[DFT-r2SCAN] Ti4GaGe7 [I-4m2, no. 119]: average volume of titanium atoms by Bader partitioning = 10.7 Å3, average volume of gallium atoms by Bader partitioning = 15.6 Å3, average volume of germanium atoms by Bader partitioning = 19.0 Å3
[DFT-r2SCAN] V2CrNiIr2Al2 [P-4m2, no. 115]: average volume of vanadium atoms by Bader partitioning = 9.4 Å3, average volume of chromium atoms by Bader partitioning = 12.1 Å3, average volume of nickel atoms by Bader partitioning = 13.7 Å3, average volume of iridium atoms by Bader partitioning = 24.9 Å3, average volume of aluminum atoms by Bader partitioning = 5.2 Å3